Computed values

compound	space group	system	theory	remark	calculated band gap [eV]	measured
ordered In0.2Al0.8P0.6As0.4	R3m, no. 160	at 1.5 GPa	PBEsol+D3(BJ)	-	1.04	-
BiSbTe5	Cm, no. 8	uniaxially strained by -3% along [010]	HSE06+D3(BJ)	-	0.86	-
La2Rh	R-3m	-0.8% biaxial strain in the (0001) plane	rMGGAC	-	0.00	-
Cd2Se5Sn2Zn	R3m, no. 160	-	DFT-HSE06	-	0.56	-
MgP2Sr2	Cmc21, no. 36	-	HISS+SOC	-	2.29	-
rhombohedral S2W	-	(0001) biaxial strain, ε = -2.4%	HSE06+D3(BJ)	-	1.67	unstrained S2W (3R, R3m): optical gap = 2.07 eV
Se2Sn	C2221, no. 20	-	r2SCAN+D3(BJ)	doubtful: it relaxed to a cell whose proportions differ from the given one's by over 8%	1.08	Se2Sn (trigonal, P-3m1): band gap = 0.97 eV
Al2Cu3Ge	R-3m, no. 166	-	SG4	-	0.00	-
SSe5Sn2Te	Cm, no. 8	-	HSE06+D3(BJ)	-	0.55	-
CaMg3O2S2	C2	-	DFT-r2SCAN	-	3.28	-
ZnCd2SSe2	P3m1	-	DFT (LDA)	-	0.00	-
HfZrSnS6	Cm	+1% biaxial strain in the (001) plane	HSE06+D3(BJ)	-	1.20	-